Compound, Case, Method, Remark, Result
O at the Ir(111)/α-Al2O3(0001) coincidence interface with Al-terminated α-Al2O3, "area per solute 0.77 nm², supercell with 3:1 surface cells, rotation angle 30°, in-plane strains in Al2O3 of -1.1% and -1.1%", r2SCAN, "not checked against measurements; an idealized interface, with no sites tried inside the Al2O3; the cell's two interfaces act on each other across the thin layer", "E_seg,FS (solute, bulk Ir substitutional site to Ir fracture surface, negative if bound) -3.75 eV"
Si segregant at the Ti-terminated Ir(111)/TiN(111) coincidence interface, "area per solute 1.02 nm², supercell with 16:13 surface cells, rotation angle 13.9°, in-plane strains in TiN of 0.8% and 0.8%", r2SCAN, "not checked against measurements; an idealized interface, with no sites tried inside the TiN; the conductor would break within itself first", "E_seg,FS (solute, bulk Ir substitutional site to Ir fracture surface, negative if bound) -0.95 eV"
P at the Σ7 (321)[-111] symmetric tilt grain boundary in fcc Ir, one solute atom per 0.83 nm², r2SCAN, not checked against measurements, "surface segregation energy from a substitutional site in bulk Ir, solute left at its as-cleaved site (negative if bound) -2.82 eV"